formula; symmetry; case; method; remark; integrated p spin density inside the atomic PAW sphere [electrons]
beta-silicon nitride; P6_3/m; C–B complex (C(N)–B(Si)), charge -1, spin 1/2, on the N site with 3 Si at a mean 1.73 Å, about Cs symmetry, nucleus: N with 3 Si at 1.72 to 1.74 Å, 2.92 Å from the atom with the most spin, mean of 2 alike; HSE06; -; 0.007
α-quartz SiO2; P3221; Zr on Si's site next to a vacancy of O, charge -1, spin 1/2, about C1 symmetry, nucleus: O with 2 Si at 1.60 to 1.68 Å, 3.91 Å from the atom with the most spin; HSE06; -; 0.006
monoclinic ZrO2; P21/c; interstitial O, charge -1, spin 1/2, about C1 symmetry, nucleus: O with 3 Zr at 2.06 to 2.12 Å, 4.46 Å from the atom with the most spin; HSE06; this charge is never the stable one; 0.014
monoclinic IGZO; P2/m; Pt atom occupying a Ga lattice site, Ga and Zn ordered in rows, charge +2, spin 1/2, about C1 symmetry, nucleus: O with 1 Pt at 1.91 Å, 1 Ga at 1.93 Å and 1 Zn at 2.11 Å, 1.91 Å from the atom with the most spin; HSE06; -; 0.103
C-type yttrium oxide; -; F atom occupying an O lattice site, charge 0, spin 1/2, about C1 symmetry, nucleus: O with 4 Y at 2.21 to 2.29 Å, 4.32 Å from the atom with the most spin; HSE06; this charge is never the stable one; 0.014
β-gallium oxide; -; N interstitial defect, charge +2, spin 1/2, about C1 symmetry, nucleus: O with 1 N at 1.30 Å and 2 Ga at 1.99 to 2.17 Å, 1.3 Å from the atom with the most spin; HSE06; -; 0.108
wurtzite ZnO; P63mc; Cu on Zn's site next to a vacancy of Zn, charge 0, spin 3/2, about C1 symmetry, nucleus: O with 1 Cu at 1.82 Å and 2 Zn at 1.95 Å, 1.82 Å from the atom with the most spin; HSE06; sensitive to the k-mesh; 0.371
monoclinic HZO; Pc; O self-interstitial, polar orthorhombic phase, Hf and Zr in alternate (001) planes, charge -1, spin 1/2, about C1 symmetry, nucleus: O with 1 Zr at 2.05 Å and 2 Hf at 2.05 to 2.19 Å, 2.37 Å from the atom with the most spin; HSE06; this charge is never the stable one; 0.015
rutile TiO2; P42/mnm; Al on Ti's site, charge +1, spin 1, about Cs symmetry, nucleus: O with 2 Ti at 1.87 to 2.06 Å and 1 Al at 1.92 Å, 2.66 Å from the atom with the most spin; HSE06; -; 0.051
α-alumina; R-3c; C atom occupying an O lattice site, charge +3, spin 1/2, about C1 symmetry, nucleus: O with 1 C at 1.41 Å and 3 Al at 1.89 to 2.19 Å, 1.41 Å from the atom with the most spin; HSE06; -; 0.054
monoclinic hafnium oxide; P2_1/c; N–N complex (N(O)–N(O)), charge -1, spin 1/2, on the O site with 4 Hf at a mean 2.20 Å and the O site with 4 Hf at a mean 2.20 Å, about Ci symmetry, nucleus: N with 4 Hf at 2.11 to 2.25 Å, part of the defect and with the most spin, mean of 2 alike; HSE06; this charge is never the stable one; 0.287
4H-silicon carbide; P6_3mc; O–N complex (O(C)–N(C)), 4H polytype, charge 0, spin 1/2, on the hexagonal site of C and the quasi-cubic site of C, about Cs symmetry, nucleus: O with 2 Si at 1.66 Å, part of the defect, 2.4 Å from the atom with the most spin; HSE06; this charge is never the stable one; 0.052
hexagonal boron nitride; -; H–vacancy complex (H(i)–V(N)), at the measured lattice, charge -1, spin 1/2, about Cs symmetry, nucleus: N with 3 B at 1.45 to 1.58 Å, 1.58 Å from the atom with the most spin, mean of 2 alike; HSE06; -; -0.004
aluminum nitride; -; vacancy on the Al sublattice, charge -1, spin 1, about Cs symmetry, nucleus: N with 4 Al at 1.89 to 1.93 Å, 2.88 Å from the atom with the most spin, mean of 3 alike; HSE06; -; 0.026
Si2N2O; Cmc21; vacancy of O next to a vacancy of Si, charge -1, spin 1/2, about C1 symmetry, nucleus: N with 2 Si at 1.69 Å, with the most spin; HSE06; -; 0.504
tetragonal rutile tin dioxide; -; vacancy on the Sn sublattice, charge -1, spin 1/2, about C1 symmetry, nucleus: O with 3 Sn at 2.05 to 2.09 Å, 2.57 Å from the atom with the most spin; HSE06; the state is in doubt; 0.028
HfSiO4; I41/amd; vacancy of Si, charge 0, spin 1, about C1 symmetry, nucleus: O with 1 Si at 1.64 Å and 2 Hf at 2.14 to 2.24 Å, 2.67 Å from the atom with the most spin; HSE06; "a lower, rearranged state exists; the state is in doubt"; 0.014
antiferrodistortive strontium titanate; -; vacancy on the Sr sublattice, charge -1, spin 1/2, about C1 symmetry, nucleus: O with 2 Ti at 1.89 to 2.06 Å and 2 Sr at 2.64 to 2.74 Å, 2.71 Å from the atom with the most spin, mean of 2 alike; HSE06; "this charge is never the stable one; some of the distortion may be the host's own"; 0.037
wurtzite GaN; P63mc; O on N's site next to a vacancy of Ga, charge 0, spin 1, about Cs symmetry, nucleus: N with 3 Ga at 1.87 to 1.88 Å, 3.44 Å from the atom with the most spin; HSE06; the ground state is unsure; 0.087
hexagonal germanium dioxide; -; B atom occupying a Ge lattice site, charge 0, spin 1/2, about C1 symmetry, nucleus: O with 1 Ge at 1.78 Å, with the most spin; HSE06; -; 0.743
bixbyite indium oxide; -; oxygen–indium divacancy (V(O)–V(In)), charge 0, spin 1/2, on the In site with 6 O at a mean 2.19 Å, about C1 symmetry, nucleus: O with 3 In at 2.17 to 2.28 Å, with the most spin; HSE06; this charge is never the stable one; 0.719